DFT results

r2SCAN meta-GGA gives hexagonal Fe3Sn a formation energy of 0.06 eV per atom. r2SCAN meta-GGA predicts that Mg7Si2B10 [Pmn2_1] has a formation energy of -0.12 eV per atom. r2SCAN meta-GGA predicts that VMoH4 [P4/mmm] has a formation energy of -0.12 eV per atom. r2SCAN meta-GGA predicts that PaSn2Ge [P4/mmm] has a formation energy of -0.30 eV per atom. r2SCAN+rVV10 predicts that Rb2CN2 [Immm] has a formation energy of -0.57 eV per atom. r2SCAN meta-GGA predicts that delafossite CuTaN2 [R-3m] has a formation energy of -0.70 eV per atom. r2SCAN+rVV10 gives Li2Mg12ScAlO16 [R-3m] a formation energy of -3.04 eV per atom. r2SCAN meta-GGA gives Mg2InN [P6_3/mmc] a formation energy of -0.56 eV per atom.